At the a learned potential, on a structure that the potential relaxed and DFT didn't level, Zr6CN2 [P-31m] shows an equilibrium volume V0 from ML force field relaxation only (no DFT relaxation) of 16.36 Å³ per atom, an energy of formation ΔEf from a machine-learned interatomic potential at the geometry optimized with that potential rather than DFT of -1.117 eV atom⁻¹ and a machine-learned force field energy above the hull of competing phases (MLFF-optimised geometry, not optimised by DFT) of 38 meV per atom. According to HSE06, ZnInGa2As3Te [Pmn21] has a calculated band gap of 0.99 eV.